Task: estimate the ωB97M-V/C-PCM//B3LYP-D4 result for acidic Sn–O hydrolysis (cluster: Sn(OH)3-OSn(OH)3, model for: SnO2, etchant: aq. H3O⁺) (6 further explicit waters, etchant at 1 mol/L, hydrolysis) (remark: this method missed its lab check; the metal has fewer neighbors than in many solids, so may react far more easily than its film; the metal may hold too few waters; ωB97M-V's barriers on metals are below measured ones; forms with a further bridge, which can be much lower, were left out).
Answer: Gibbs energy of activation at 25 °C taken as the largest increase from the reactants or any preceding minimum 49.8 kJ/mol and log10 k (Eyring, per bond, k in s⁻¹, 25 °C, 1 M etchant) 4.1

Task: estimate the ωB97M-V/SMD//B3LYP-D4 result for the cleavage of the Si–N bond of the silicon nitride cluster model Si(NHSiH3)2(OH)-NHSiH3 by H3PO4 in aqueous solution (3 further explicit waters, etchant at 1 mol/L, associative path) (remark: this method missed its lab check; the vibrations don't confirm a saddle; ωB97M-V's Si-N barriers are far below those from measured etch rates).
Answer: Gibbs energy of activation at 25 °C taken as the largest increase from the reactants or any preceding minimum 43.0 kJ/mol, log10 k (Eyring, per bond, k in s⁻¹, 25 °C, 1 M etchant) 5.3 and log_10 of the second-order transition-state theory rate constant per bond in M⁻¹ s⁻¹ (25 °C, dilute limit) 5.3

Q: What does PBE0-D3(BJ)/SMD//B3LYP-D4 give for the aqueous cleavage of the Ge-N bond of Ge(OH)3-NH2 (a cluster model of the oxidised surface of a nitride of Ge) by HF2⁻ (3 further explicit waters, etchant at 1 mol/L, an alternative to the lowest path found, associative path) (remark: this method missed its lab check)?
A: The Gibbs energy of activation at 25 °C taken as the largest increase from the reactants or any preceding minimum is 30.8 kJ/mol.

Q: What does PBE0-D3(BJ)/SMD//B3LYP-D4 give for the aqueous cleavage of the Ge-S bond of GeH2(OH)-SGeH3 (a cluster model of GeS2) by HF (3 further explicit waters, etchant at 1 mol/L, an alternative to the lowest path found, associative path) (remark: this method missed its lab check)?
A: The Gibbs energy of activation at 25 °C taken as the largest increase from the reactants or any preceding minimum is 69.6 kJ/mol.

Q: What does PBE0-D3(BJ)/SMD//B3LYP-D4 give for the aqueous cleavage of the Ge-Si bond of Ge(OSiH3)3-SiH3 (a cluster model of SiGe under its native oxide) by water (3 further explicit waters, in pure water, an alternative to the lowest path found, associative path) (remark: this method missed its lab check; ωB97M-V's barriers for Ge and SiGe are far above those from measured etch rates)?
A: The Gibbs energy of activation at 25 °C taken as the largest increase from the reactants or any preceding minimum is 178.4 kJ/mol.

Task: estimate the LC-ωPBE-D3(BJ)/SMD//B3LYP-D4 result for the aqueous cleavage of the Si-O bond of Si(OH)3-OAs(OH)2 (a cluster model of arsenic-doped oxide) by water (3 further explicit waters, in pure water, an alternative to the lowest path found, associative path) (remark: this method missed its lab check).
Answer: Gibbs energy of activation at 25 °C taken as the largest increase from the reactants or any preceding minimum 77.8 kJ/mol

Task: estimate the LC-ωPBE-D3(BJ)/SMD//B3LYP-D4 result for the aqueous-phase reaction of SiH(OH)2–OSiH3 (HSQ cluster model) with HF plus H3O⁺ that breaks the Si–O bond (3 further explicit waters, etchant at 1 mol/L, its parts already together, an alternative to the lowest path found, associative path) (remark: this method missed its lab check).
Answer: Gibbs energy of activation at 25 °C taken as the largest increase from the reactants or any preceding minimum 66.7 kJ/mol

Q: What does ωB97M-V/SMD//B3LYP-D4 give for the aqueous cleavage of the Sn-O bond of Sn(OH)3-OIn(OH)2(H2O) (a cluster model of an oxide of In, Ga, Zn or Sn, such as IGZO or ITO) by H3PO4 (3 further explicit waters, etchant at 1 mol/L, an alternative to the lowest path found, a path on which the metal first binds the new group) (remark: this method missed its lab check; the metal has fewer neighbors than in many solids, so may react far more easily than its film; the metal may hold too few waters; ωB97M-V's barriers on metals are below measured ones; forms with a further bridge, which can be much lower, were left out)?
A: The Gibbs energy of activation at 25 °C taken as the largest increase from the reactants or any preceding minimum is 74.3 kJ/mol.

Task: estimate the ωB97M-V/SMD//B3LYP-D4 result for aqueous-phase Si–O bond scission by HF + H3O⁺ in the SiO2 model cluster Si(OH)3-OSiF3 (3 further explicit waters, etchant at 1 mol/L, its parts already together, associative path) (remark: this method missed its lab check).
Answer: Gibbs energy of activation at 25 °C taken as the largest increase from the reactants or any preceding minimum 46.9 kJ/mol and log10 of the Eyring rate constant per bond (s⁻¹) at 25 °C and 1 M preassociated etchant 4.6

Task: estimate the LC-ωPBE-D3(BJ)/SMD//B3LYP-D4 result for Ge–Si bond oxidation in GeH2(SiH3)-SiH3 (SiGe model cluster) by aqueous HO2⁻ (6 further explicit waters, etchant at 1 mol/L, multistep oxidation) (remark: this method missed its lab check; ωB97M-V's barriers for Ge and SiGe are far above those from measured etch rates).
Answer: Gibbs energy of activation at 25 °C taken as the largest increase from the reactants or any preceding minimum 81.1 kJ/mol and log10 k (Eyring, per bond, k in s⁻¹, 25 °C, 1 M etchant) -1.4

Task: estimate the LC-ωPBE-D3(BJ)/SMD//B3LYP-D4 result for the aqueous oxidation of the Si-Si bond of Si(SiH3)(SnH3)(OH)-SiH3 (a cluster model of SiGeSn) by HO2⁻ (3 further explicit waters, etchant at 1 mol/L, multistep oxidation) (remark: this method missed its lab check; a lower path may exist).
Answer: Gibbs energy of activation at 25 °C taken as the largest increase from the reactants or any preceding minimum 77.5 kJ/mol and log10 k (Eyring, per bond, k in s⁻¹, 25 °C, 1 M etchant) -0.8

Task: estimate the PBE0-D3(BJ)/SMD//B3LYP-D4 result for the aqueous cleavage of the Hf-N bond of Hf(OH)3-NHHf(OH)3 (a cluster model of the oxidised surface of a nitride of Hf) by HCl (3 further explicit waters, etchant at 1 mol/L, its parts already together, a path on which the metal first binds the new group) (remark: this method missed its lab check; the metal has fewer neighbors than in many solids, so may react far more easily than its film; the metal may hold too few waters; ωB97M-V's barriers on metals are below measured ones; forms with a further bridge, which can be much lower, were left out).
Answer: Gibbs energy of activation at 25 °C taken as the largest increase from the reactants or any preceding minimum 56.9 kJ/mol and log10 of the Eyring rate constant per bond (s⁻¹) at 25 °C and 1 M preassociated etchant 2.8

Task: estimate the PBE0-D3(BJ)/SMD//B3LYP-D4 result for the cleavage of the Ti–O bond by HF in water for the Ti(OH)2F-OTi(OH)3 cluster model of TiO2 (3 further explicit waters, etchant at 1 mol/L, a path on which the metal first binds the new group) (remark: this method missed its lab check; the metal has fewer neighbors than in many solids, so may react far more easily than its film; the metal may hold too few waters; ωB97M-V's barriers on metals are below measured ones; forms with a further bridge, which can be much lower, were left out).
Answer: Gibbs energy of activation at 25 °C taken as the largest increase from the reactants or any preceding minimum 44.4 kJ/mol and log10 k (Eyring, per bond, k in s⁻¹, 25 °C, 1 M etchant) 5.0

Task: estimate the ωB97M-V/C-PCM//B3LYP-D4 result for the reaction of the F⁻ anion with Si(OH)3–N(CH3)2 (model compound for SiCN) that cleaves the Si–N linkage in water (3 further explicit waters, etchant at 1 mol/L, associative path) (remark: this method missed its lab check; ωB97M-V's Si-N barriers are far below those from measured etch rates).
Answer: Gibbs energy of activation at 25 °C taken as the largest increase from the reactants or any preceding minimum 51.8 kJ/mol and log10 k (Eyring, per bond, k in s⁻¹, 25 °C, 1 M etchant) 3.7

Q: What does LC-ωPBE-D3(BJ)/SMD//B3LYP-D4 give for HF-assisted hydrolysis of the Si–O bond in the SiO2 cluster model Si(OSiH3)F2-OSiH3 in aqueous solution (3 further explicit waters, etchant at 1 mol/L, associative path) (remark: this method missed its lab check)?
A: The Gibbs energy of activation at 25 °C taken as the largest increase from the reactants or any preceding minimum is 61.4 kJ/mol and the log10 k (Eyring, per bond, k in s⁻¹, 25 °C, 1 M etchant) is 2.0.

Q: What does LC-ωPBE-D3(BJ)/SMD//B3LYP-D4 give for the aqueous cleavage of the Si-C bond of Si(OH)3-CH2SiH3 (a cluster model of SiC or SiCO) by OH⁻ (1 further explicit water, etchant at 1 mol/L, associative path) (remark: this method missed its lab check; with so few waters the separated reactants lie too high, so the etchant seems too reactive)?
A: The Gibbs energy of activation at 25 °C taken as the largest increase from the reactants or any preceding minimum is 98.7 kJ/mol and the log10 k (Eyring, per bond, k in s⁻¹, 25 °C, 1 M etchant) is -4.5.